beta-trisilicon tetranitride, Al dopant on a Si site neighboring antisite Si on the N sublattice, charge +2, on the N site with 3 Si at 1.73 Å, atom: N with 2 Si at 1.72 to 1.73 Å and 1 Al at 1.81 Å, 1.8 Å from the defect by DFT-r2SCAN → N Bader charge q (ground state) -2.28 e, Bader charge difference Δq of N (defective minus pristine crystal) 0.03 e
wurtzite gallium mononitride, B dopant on a Ga site neighboring a Mg dopant on a Ga site, charge -1, atom: N with 1 B at 1.59 Å, 2 Ga at 1.96 to 1.97 Å and 1 Mg at 2.09 Å, 1.6 Å from the defect by DFT-r2SCAN → N Bader charge q (ground state) -1.88 e, Bader charge difference Δq of N (defective minus pristine crystal) -0.27 e
(101) surface of α-cristobalite SiO<sub>2</sub> with a single-silanol density of 4.9 nm⁻², N atom (in a molecule with no bond to the surface; bonded to H and 2 C; donating an H bond to O) of intact adsorbed imidazole, surface coverage 0.61 nm⁻² by r²SCAN on r²SCAN+rVV10 geometries → ground-state q<sub>Bader</sub>(N) -1.38 e, final-state partial charge on N from Bader analysis, including the charge of the core hole -1.28 e, Bader electrons gained by the adsorbate upon core-hole creation (overestimates the charge transfer) 0.09
bare TiN(100), surface N atom (bonded to 5 Ti, and to B of the adsorbate; 0.1 Å above the adsorbate-free surface's top heavy atom) beside intact adsorbed BF3, coverage 0.86 per nm² by r²SCAN on r²SCAN+rVV10 geometries → ground-state q<sub>Bader</sub>(N) -1.99 e, final-state partial charge on N from Bader analysis, including the charge of the core hole -1.60 e
hydroxylated monoclinic HfO<sub>2</sub> (-111) facet with 2.3 terminal OH and 2.3 μ-OH groups per nm², N atom (in C6H18HfN3O3; bonded to 2 C and Hf) of the adsorbed product of the step O-Hf(NMe2)3* + O3 → O-Hf(NMe2)2(NMeCH2-OOOH)* (earlier: Hf(NMe2)4 binds at O-H and loses NMe2 as HNMe2), surface coverage 0.76 nm⁻² by r²SCAN on r²SCAN+rVV10 geometries (remark: the product may have lower forms) → ground-state q<sub>Bader</sub>(N) -1.30 e, final-state partial charge on N from Bader analysis, including the charge of the core hole -1.20 e, Bader electrons gained by the adsorbate upon core-hole creation (overestimates the charge transfer) 0.19
hexagonal Ru (elemental ruthenium) (No. 194), interstitial N atom at a coherent twin interface on the (10-12) plane by DFT-r2SCAN → Bader charge of N at the lowest-energy site in the fault -1.04 e, d<sub>min</sub>(N–X) at the minimum-energy site in the fault, X = any neighbouring atom 1.948 Å, Q<sub>Bader</sub>(N), far from the fault -1.13 e, nearest-neighbor distance of N far from the fault 2.005 Å, relaxation volume at a bulk-like site far from the fault plane 7.8 Å^3